Simulation summary

[r²SCAN] yttrium hafnium arsenide Y2HfAs3 in P-3m1, No. 164: 11 component of the elastic stiffness tensor in Voigt notation = 180 GPa, 12 component of the elastic stiffness tensor in Voigt notation = 47.8 GPa, 13 component of the elastic stiffness tensor in Voigt notation = 64.3 GPa, 33 component of the elastic stiffness tensor in Voigt notation = 166 GPa, 44 component of the elastic stiffness tensor in Voigt notation = 83.5 GPa, 14 component of the elastic stiffness tensor in Voigt notation = 25.3 GPa
[r²SCAN] BaF2O7Si2Y2 in P-1, No. 2: 44 component of the elastic stiffness tensor in Voigt notation = 53.9 GPa, 55 component of the elastic stiffness tensor in Voigt notation = 80.9 GPa, 66 component of the elastic stiffness tensor in Voigt notation = 50.0 GPa, 14 component of the elastic stiffness tensor in Voigt notation = -5.6 GPa, 15 component of the elastic stiffness tensor in Voigt notation = -4.7 GPa, 16 component of the elastic stiffness tensor in Voigt notation = -28.4 GPa